{"formula": "Pr3Si2O8Cl", "sg": "C2/c", "xc": "r²SCAN", "C11 [GPa]": 158, "C12 [GPa]": 75.4, "C13 [GPa]": 92.3, "C22 [GPa]": 194, "C23 [GPa]": 81.0, "C33 [GPa]": 203}